Calculated properties

trigonal HfZr2CN2 (P3m1, #156), neutral V_Hf, 24-atom cell, from the pure elements by BLYP (remark: doubtful: it includes the strain energy of another functional's geometry) => defect formation energy 4.05 eV
rutile-type SiO2, neutral V_Si, 24-atom cell, Si-rich by r2SCAN meta-GGA => defect formation energy 14.99 eV
rhombohedral In2GaAlS6 (R3, #146), neutral V_In (site 2 of 2), 30-atom cell, from the pure elements by SevenNet-0 (machine-learned potential) => defect formation energy 3.20 eV
TaTi3Si4 (Pmmm), neutral Si vacancy (site 1 of 2), 32-atom cell, from the pure elements by DFT (PBEsol) (remark: doubtful: it includes the strain energy of another functional's geometry) => defect formation energy 2.48 eV
trigonal Rb3As5O9 (P31m, #157), neutral V_O (2-fold site), 34-atom cell, from the pure elements by SevenNet-0 (machine-learned potential) => defect formation energy 3.14 eV
monoclinic VBrCl (Cm, #8), neutral Cl_Br, 36-atom cell, from the pure elements by optB88-vdW (remark: doubtful: it includes the strain energy of another functional's geometry) => defect formation energy -0.48 eV
monoclinic BiSb3SeTe5 (Cm, #8), neutral Te_Sb (site 2 of 3), 30-atom cell, from the pure elements by vdW-DF-C09 (remark: doubtful: it includes the strain energy of another functional's geometry) => defect formation energy 0.91 eV
rock-salt TlCl (Fm-3m), neutral Tl vacancy, 32-atom cell, Tl-rich by optB88-vdW (remark: doubtful: it includes the strain energy of another functional's geometry) => defect formation energy 2.29 eV
orthorhombic GeS2 (Ibam, #72), neutral V_S, under -2.4% of biaxial strain in the (001) plane, 36-atom cell, Ge-rich by rVV10 => defect formation energy 1.25 eV
trigonal Cd3SSeTe (P3m1, #156), neutral V_Cd (next to 1 S and 3 Te), 24-atom cell, from the pure elements by SevenNet-0 (machine-learned potential) => defect formation energy 1.87 eV
tetragonal Zn3BN3 (P4/mmm, #123), neutral V_N (6-fold site), 28-atom cell, from the pure elements by MACE-MPA-0 (machine-learned potential) => defect formation energy 0.99 eV
monoclinic Ga2NAs (Cm, #8), neutral V_As (site 1 of 4), 32-atom cell, from the pure elements by DFT (PBE) => defect formation energy 1.69 eV
γ-Ir2Zn11, neutral V_Ir, 26-atom cell, Ir-rich by DFT (PBEsol) (remark: doubtful) => defect formation energy 1.68 eV
cubic V6PtSi (Pm-3, #200), neutral vanadium-on-Si antisite defect, 32-atom cell, from the pure elements by PET-OMat-S+D3(BJ) (machine-learned potential) => defect formation energy 1.70 eV
trigonal HfTaNbC3 (P3m1, #156), neutral V_Hf, 24-atom cell, from the pure elements by r²SCAN+rVV10 (remark: doubtful: it includes the strain energy of another functional's geometry) => defect formation energy 6.72 eV
orthorhombic MgCdZn3Se5 (Imm2, #44), neutral V_Se (site 5 of 5), 30-atom cell, from the pure elements by DFT-LDA (remark: doubtful: it includes the strain energy of another functional's geometry) => defect formation energy 3.65 eV